Simulation summary

monoclinic RuRh2Co2Al5 (space group #8)
functional: optB86b-vdW
density of states within about 0.2 eV of the Fermi level: 0.195 states/eV per atom

tetragonal RhCo(1 0 1) surface (space group #141), 13.0 Å thick film
functional: HSE12s
density of states within about 0.2 eV of the Fermi level: 0.360 states/eV per atom
spin polarisation near the Fermi level: -30.17 %
largest spin moment on one atom: 2.637 μB

tetragonal ZrNbN(1 0 0) surface (space group #129), 4.9 Å thick film
functional: r²SCAN
remark: doubtful
density of states within about 0.2 eV of the Fermi level: 0.589 states/eV per atom

Pd2NiTe4 (space group C2/m)
functional: MS0
density of states within about 0.2 eV of the Fermi level: 0.525 states/eV per atom

tetragonal Sr2Pt4Si3(1 0 0) surface (space group #119), 4.1 Å thick film
functional: r²SCAN
density of states within about 0.2 eV of the Fermi level: 0.468 states/eV per atom

tetragonal La3ZnIn2(1 0 1) surface (space group #123), 10.8 Å thick film
functional: r²SCAN+rVV10+SOC
density of states within about 0.2 eV of the Fermi level: 0.938 states/eV per atom

tetragonal CaRh2GaSi(1 0 0) surface (space group #107), 6.2 Å thick film
functional: GGA-PBEsol
density of states within about 0.2 eV of the Fermi level: 0.646 states/eV per atom

LaRhPdIn2 (space group P4/nmm), (100) surface, 4.5 Å film
functional: HSE
density of states within about 0.2 eV of the Fermi level: 0.464 states/eV per atom

orthorhombic AgInBi(1 0 0) surface (space group #71), 6.2 Å thick film
functional: GGA-PBEsol
remark: doubtful
density of states within about 0.2 eV of the Fermi level: 0.502 states/eV per atom

hexagonal Pd2AsTe (space group #187)
functional: HSE
density of states within about 0.2 eV of the Fermi level: 0.456 states/eV per atom

rhombohedral ordered HfAs0.5P0.5(10-10) surface (space group #166), 4.3 Å thick film
functional: HSE
density of states within about 0.2 eV of the Fermi level: 0.461 states/eV per atom

RuNiCuAl2 (space group I4mm)
functional: HSE
density of states within about 0.2 eV of the Fermi level: 0.285 states/eV per atom

trigonal ZrNi3Zn2(10-10) surface (space group #164), 10.8 Å thick film
functional: HSE
density of states within about 0.2 eV of the Fermi level: 0.429 states/eV per atom

RuIr (space group P-6m2)
functional: HSE12s
density of states within about 0.2 eV of the Fermi level: 0.716 states/eV per atom

Ta2CrS6 (space group C2/m), sheet, 2 layers
functional: r²SCAN+D3(BJ)
density of states within about 0.2 eV of the Fermi level: 0.266 states/eV per atom
spin polarisation near the Fermi level: -48.07 %
largest spin moment on one atom: 2.654 μB

tetragonal CaPt2AlSi (space group #129)
functional: GGA-PBEsol
density of states within about 0.2 eV of the Fermi level: 0.585 states/eV per atom